Calculated properties

amorphous InGaZnO4 with a low mass density of 4.75 g cm⁻³, O atom (of those within 4 Å) whose 1s level changes most at an O vacancy (charge 0); r²SCAN with half a core hole (remark: such values missed their lab check; a learned potential made the glass; some sites aren't minima in HSE06; some sites include a lasting rearrangement of the glass); O K-edge XAS leading-edge position at a cross section of 0.25 Mb, averaged across 15 absorbing sites, with 1 eV broadening and energies calibrated to the measured ZnO peak: 531.47 eV; onset energy E_onset of the O K absorption edge at 0.25 Mb (smallest of 15 site values, 1 eV broadening, calibrated against the measured ZnO peak): 530.81 eV; oxygen K-edge X-ray absorption threshold, highest of 15 sites, taken where the cross section reaches 0.25 Mb with 1 eV broadening and calibration against the measured peak of ZnO: 532.15 eV; site-to-site variation in the oxygen K-edge onset (1σ, 15 sites): 0.41 eV; O K-edge absorption onset averaged over the 3 sites bonded to 2 In and 1 Ga (0.25 Mb threshold, 1 eV broadening, calibrated to the measured ZnO peak): 531.61 eV; 4-site average of the K-shell photoabsorption threshold E_th of O in a coordination environment of 1 In, 1 Ga and 1 Zn (0.25 Mb crossing, 1 eV smearing, calibrated to the experimental ZnO peak position): 531.18 eV